Simulation summary

## GeNa2PbSe4 (Cm)
rev-vdW-DF2 results
calculated electronic band gap: 1.34 eV

## As2BaGeO8 (C2/m), -1% biaxial strain parallel to (001)
hybrid DFT (HSE06) results
calculated electronic band gap: 5.18 eV